We ran DFT (PBE) on the NiRuGeSi (100) surface (P2_1) (t_film = 4.7 Å) and found that its workfunction is 4.4 eV.